When P substituting for O (site 2 of 2) in SrZrO3 (Pnma) (8.33% P) is calculated with BEEF-vdW, the net spin moment of the cell is 1 μB and the largest spin moment on one atom is 0.342 μB.
We ran TPSS on V_P× (site 2 of 8) in In3Ga4AlP8 (indium gallium aluminum phosphide) (Pm) (32-site supercell) (remark: doubtful: the moment doesn't fit the electron count, so bands are partly filled on this k-mesh) and found that its net spin moment of the cell is 0.629 μB and its largest spin moment on one atom is 0.077 μB.
When Na substituting for Ta in Ba2LaTaO6 (R-3) (1 in 4) is calculated with hybrid DFT (HSE06) (remark: doubtful), the net spin moment of the cell is 4 μB.
When N_O (site 1 of 4) in strontium stannate (SrSnO3) (C2221) (substituted fraction x = 1/24) is calculated with DFT-PBEsol, the net spin moment of the cell is 1 μB and the largest spin moment on one atom is 0.583 μB.
When V_Rb× in Rb2GeAs2 (Ibam) (30-site supercell) is calculated with DD-r2SCANH, the net spin moment of the cell is 1 μB and the largest spin moment on one atom is 0.135 μB.
When a neutral Al vacancy in GaAlN2 (P4/nmm) (32-atom cell) is calculated with r2SCAN+D3(BJ)-ATM, the net spin moment of the cell is 2.971 μB and the largest spin moment on one atom is 0.479 μB.
We ran OFR2 on a neutral Sr vacancy in Sr2MgPoO6 (C2/m) (30-atom cell) and found that its net spin moment of the cell is 2 μB and its largest spin moment on one atom is 0.231 μB.
When Ti substituting for Mg in Mg2PN3 (Cmc21) (1 in 12) is calculated with DFT-PBEsol, the net spin moment of the cell is 2 μB and the largest spin moment on one atom is 1.171 μB.